Computed values

CoSi2 [Fm-3m], randomly distributed C_Si substitutional defects, 2.9 per 100 lattice sites, or 4% of the Si sites
functional: DFT (PBEsol)
remark: many defects may have changed form on relaxing
density of states at the Fermi level: 0.32 states/(eV atom)

CH3NHCH2/W(110) adsorption system
functional: RPBE//rev-vdW-DF2
remark: the same calculation in rev-vdW-DF2 missed its lab check
formation energy relative to CH4(g), NH3(g) and H2(g): 1.73 eV

initially bare Cu(100), after adsorbing 7.9 O per nm², reaction H2O(g) → O(surface) + H2(g), 1.01 nm² cell
functional: RPBE//r²SCAN+rVV10
remark: r2SCAN+rVV10 missed its lab check
avg. reaction energy, zero to current coverage: 1.06 eV

Si(NH2)3(NHSiH3) + H3PO4 reaction leading to NH3 + Si(NH2)2(NHSiH3)(OP(O)(OH)2) in an aqueous medium, undissociated molecules at 1 mol/L in pure water, no explicit solvent
functional: ωB97M-V/SMD//B3LYP-D4
remark: checked against only a few measurements
Δ_rG(25 °C): -78.1 kJ mol⁻¹
change in electronic energy on reaction: -94.5 kJ mol⁻¹

O interstitial in amorphous Ga2O3, charge 0, as a peroxide ion, with O bonded to Ga at 1.86 Å, Ga at 2.16 Å, and O bonded to Ga at 1.90 Å, Ga at 2.16 Å
functional: DFT (r2SCAN)
remark: a learned potential made the glass
O–O bond distance: 1.464 Å
highest harmonic wavenumber of the defect with the host atoms frozen: 935 cm⁻¹
average Bader effective charge of the O in question: -0.71 e

transformation of Si(OH)3(OAs(OH)2) into As(OH)3 and SiF(OH)3 by reaction with HF under aqueous conditions, undissociated molecules at 1 mol/L in pure water, no explicit solvent
functional: LC-ωPBE-D3(BJ)/SMD//B3LYP-D4
remark: checked against only a few measurements; the continuum hydrates HF too weakly
Δ_rG(25 °C): -39.8 kJ mol⁻¹

F–Xe pair (neutral atoms, isolated), lowest electronic state found, head-on collision, by centre-of-mass energy
functional: scalar-relativistic CCSD(T)
remark: not checked against measurements
closest-approach distance at 1000 eV: 0.492 Å
closest-approach distance at 3000 eV: 0.324 Å

otherwise H-covered Si(001)-2×1, strained by −3.0% in its plane, reaction Cl* + H* → HCl(g) (recombinative desorption) at the two atoms of one dimer (Si-Cl and Si-H), 2.22 nm² cell
functional: transition-state theory on RPBE//r²SCAN+rVV10
remark: r2SCAN+rVV10 missed its lab check on barriers; the products lie above the transition state; the saddle may be that of another motion
log10 k (k in s⁻¹) at 400 °C: -3.8
log10 k (k in s⁻¹) at 600 °C: 0.5
log10 k (k in s⁻¹) at 800 °C: 3.1
log10 k (k in s⁻¹) at 1000 °C: 5.0